{"formula": "Pu₃Co", "sg": "Cmcm, #63", "xc": "r²SCAN", "shear modulus [GPa]": 22, "elastic modulus (E) [GPa]": 57}
{"formula": "α-SrCN₂", "xc": "r²SCAN", "shear modulus [GPa]": 17, "elastic modulus (E) [GPa]": 47}